Ag2BaO2 (No. 141) by PBE -> ρ 6.63 g cm⁻³, decomposition energy ΔE_d (compound minus competing phases) 6 meV/atom, cohesive energy of the solid 3.78 eV per atom